According to ωB97X-D3(BJ), gaseous MoF4⁺ (doublet, cation of: molybdenum tetrafluoride) has a zero-point vibrational energy (ZPVE) of 0.257 eV, a lowest harmonic vibrational frequency of 131 cm⁻¹ and a highest vibrational frequency in the harmonic approximation of 850 cm⁻¹.